Calculations on the dissociation of adsorbed TiH(NH2)Cl into adsorbed Ti(NH2)Cl and H on the N/Ti-terminated TiN(100) surface with harmonic transition-state theory on optB88-vdW//rev-vdW-DF2 (remark: the same calculation in rev-vdW-DF2 missed its lab check on barriers) yield a log10 of the forward rate constant in s⁻¹ (200 °C) of 0.8, a log10 of the forward rate constant in s⁻¹ (300 °C) of 3.0, a log10 of the forward rate constant in s⁻¹ (400 °C) of 4.5 and a log10 of the backward rate constant in s⁻¹ (300 °C, per site at unit coverages) of 9.8.

Calculations on gaseous SF with PBE0-D3(BJ) yield a dipole moment of 0.71 D, a HOMO energy of -7.27 eV, a theoretical HOMO-LUMO gap of 2.90 eV, a zero-point energy of 5.1 kJ/mol, a standard entropy at 298 K of 225 J/(mol K) and a harmonic wavenumber of the strongest infrared band of 858 cm-1.